Compound  Space group  System  Theory  Remark  Result
Sr(Sc$_x$Tb$_{1-x}$)$_2$S$_4$ (x = 0.75)  Pnma  statistically disordered mixed crystal  r2SCAN  -  average first-neighbour Sc–S interatomic distance 2.61 Å; average first-neighbour Tb–S interatomic distance 2.72 Å
germanium(IV) oxide  -  vacancy-assisted diffusion of substitutional S on O sites, α-quartz, +2 charge state  RPA+ on r²SCAN's orbitals  this method missed its lab check  migration barrier along [0 0 1] 2.93 eV
UNi4Sn  F-43m  (100) surface, ending in half a plane of U over 2 Ni  r2SCAN  -  work function φ 3.44 eV
BaMg2Pt  Cmcm  (100) surface, ending in BaMg2Pt over BaMg2Pt  r2SCAN  -  displacement of surface magnesium atoms away from the middle of the slab -0.03 Å; displacement of surface platinum atoms away from the middle of the slab -0.30 Å; displacement of surface barium atoms away from the middle of the slab -0.01 Å
(010) Sr$_2$ZrTe$_4$ surface  Pbam  outermost layer Te, subsurface Zr, from the bulk band edges  HSE06  -  EA 4.67 eV
NdB3O6  C2/c  B vacancy, site 4e at 0 0.78 0.25  HSE06  4f levels left out  triple donor level (3+/2+) above E$_v$ 0.14 eV; triple donor level (3+/2+) below E$_c$ 7.24 eV; double donor level (2+/+) above E$_v$ 0.38 eV; double donor level (2+/+) below E$_c$ 7.00 eV; transition level (+/-) above E$_v$ 1.84 eV; transition level (+/-) below E$_c$ 5.54 eV
CaCuP  P6$_3$/mmc  S at the P position (S$_{P}$), defect formation energy minimized over growth conditions  r²SCAN with HSE06 band edges  -  E$_f$(q = +1, E$_F$ = E$_{VBM}$) 1.72 eV; E$_f$(q = 0, E$_F$ = E$_{VBM}$) 2.10 eV
o-hafnium(IV) oxide  Pca2$_1$  Hf vacancy (V$_{Hf}$)  HSE06  v_Hf(-4) may not be converged; v_Hf can rearrange into a lower defect  transition level (2-/4-) above E$_v$ 1.99 eV; transition level (2-/4-) below E$_c$ 4.10 eV
(110) Ta$_4$Rh$_5$Sb$_5$ surface  I$\bar{4}$  outermost layer Sb, subsurface Rh, from the bulk band edges  r2SCAN  -  IP 4.96 eV
Bi$_7$Nb$_3$O$_{18}$  P1  O vacancy (V$_{O}$), Wyck. 1a, frac. coords. 0.31 0.47 0.93  r²SCAN with HSE06 band edges  further charges may be stable  emission FWHM at 300 K for hole capture in charge state 0 0.49 eV
Li$_8$N$_2$Se  I4$_1$md  Se vacancy (V$_{Se}$)  r²SCAN with HSE06 band edges  further charges may be stable  ZPL energy for hole capture by the 0 charge state 1.63 eV; structural relaxation energy after a defect of charge 0 captures a hole 0.49 eV; mean phonon energy ħω for hole capture at q = 0 59 meV; lower bound on the HR factor for hole capture at charge 0 8.3; classical activation energy for non-radiative capture of a hole by the defect with charge 0 0.67 eV; E$_{em}$ (radiative h⁺ capture, initial charge 0) 1.14 eV
Cu$_2$CdSnTe$_2$S$_2$  I$\bar{4}$2m  statistically disordered mixed crystal  r²SCAN+rVV10  -  E$_f$ -0.35 eV/atom